Computed values

compound & space group & system & method & remark & maximum change in position of a host atom [Å] \\
\hline
FeIr$_3$ & Pm-3m, No. 221 & neutral interstitial nitrogen, simulation box of 32 atoms & PBEsol & doubtful & 0.132 \\